Simulation summary

Formula; Space group; Method; min. optical phonon freq. at Γ (imag. as negative) [cm-1]
indium monosulfide (InS); P63/mmc; PBE+D3(BJ); 24.90
RbNaO8Cl2; R3m; MACE-MPA-0+D3(BJ) (machine-learned potential); -129.3
CsO6Te2; Fd-3m; GGA-PBE; 51.06
Cd5HgS6; P3m1; GGA-PBEsol; 21.90